Simulation summary

| Formula | Symmetry | Case | Method | Remark | Result |
|---|---|---|---|---|---|
| high-pressure V2O9P2 | - | - | r2SCAN+U | - | calculated energy gap 2.01 eV |
| Cd3Se2S | Cc | - | phonons at Γ and the response to a field (r2SCAN+rVV10) | - | εs (AMSET input) 9.6; effective polar optical phonon energy 29 meV |
| Sn6Ba5O15 | P-3m1 | - | r2SCAN+rVV10 | - | shear modulus G 32 GPa; Young's modulus (Y) 85 GPa |
| PbNb5Ti2Zr2 | P4/mmm | - | r2SCAN | - | ΔHf -0.01 eV per atom |
| Al2SbAs | I-42d | - | HSE06 | - | average volume per atom 25.9 A^3/atom |
| AlTcGe | P4/nmm | (001) surface plane | r2SCAN | - | work function φ 4.71 eV |
| B4 MgS | - | - | r2SCAN+rVV10 | - | lowest optical phonon frequency at Γ 91 cm⁻¹; highest zone-centre vibrational frequency including the LO shift 440 cm⁻¹; mean polar phonon frequency 337 cm⁻¹ |
| Hg2Li | P6222 | - | r2SCAN | - | signed distance to the hull of all other phases (positive above) 28 meV atom⁻¹; DOS at EF 0.27 per eV per atom |
| V7SbO20 | P1 | - | r2SCAN+rVV10 | - | average volume per atom 12.6 A^3/atom |
| Hg3CuPd5 | I4mm | spin-orbit: if heavy | the bands' velocities (r2SCAN, with PBEsol's spin-orbit correction) | - | r2SCAN plasma frequency 5.70 eV |
| TiPtBa2O6 | Fm-3m | - | r2SCAN+U | - | crystal density 7.90 g/cm³; signed distance to the hull of all other phases (positive above) 22 meV atom⁻¹ |
| BeGe2Si3As2 | P-4m2 | temperature: 300 | r2SCAN | - | largest eigenvalue of κ_lat (r2SCAN, phonon BTE, T = 300 K) 100.75 W m-1 K-1; r2SCAN-BTE orientationally averaged lattice thermal conductivity at room temperature in the isotopically pure limit 110.38 W m-1 K-1; proportion of heat-carrying phonon scattering due to four-phonon interactions in an r2SCAN BTE calculation at room temperature 9.0 %; thermal-conductivity-weighted median phonon mean free path at room temperature from r2SCAN BTE calculations 329.9 nm; lattice contribution to the thermal conductivity along a at room temperature (Boltzmann transport, r2SCAN functional) 100.75 W m-1 K-1; lattice thermal conductivity along the b axis at room temperature (BTE, r2SCAN) 100.75 W m-1 K-1 |
| Os4PrB4 | P42/n | gap: HSE06 | an index that was given by hand | with an index that was given by hand | reticle-induced offset in best focus between two pitches 5.4 nm; absorber thickness for OD = 3 at λ = 193 nm 48 nm; dense L/S contrast of the mask 97.4 %; n_film(193 nm) 2.50; film k at 193 nm 2.13 |
| InCu3Te2I2 | P-4m2 | - | r2SCAN | - | ΔHf -0.28 eV per atom |
| Zn2Pr | Imma | - | r2SCAN | 4f moments left out | net magnetization 0.00 μ_B/atom |
| ordered Ba0.5Sr0.5CuAs | P-3m1 | - | r2SCAN | - | shear modulus G 42 GPa; Young's modulus (Y) 102 GPa |
| PdFe2F6 | P42/mnm | - | r2SCAN+U | - | ΔHf -2.16 eV per atom |
| ZrTc4Ge3 | Im-3m | - | isotropic Eliashberg theory in r2SCAN | - | isotropic Migdal–Eliashberg critical temperature 0.9 K |
| InZn2CdO4 | I-42m | - | r2SCAN | - | average volume per atom 14.1 A^3/atom |
| LiAl2NbN4 | Pmn21 | - | HSE06 | - | calculated direct gap Eg^dir 4.38 eV |
| shandite SnInCo3S2 | - | (01-12) surface plane, spin-paired calculation | r2SCAN | may be polar | surface formation energy 1.16 J m-2 |
| Bi5Y6Te7 | Pmm2 | - | r2SCAN+rVV10 | - | bulk modulus K 62 GPa |
| TiZr5Sc3 | P-62m | - | PBEsol | - | ΔHf 0.00 eV per atom |
| IrTe3 | Pca21 | (100) surface plane | r2SCAN+rVV10 | - | work function φ 4.99 eV |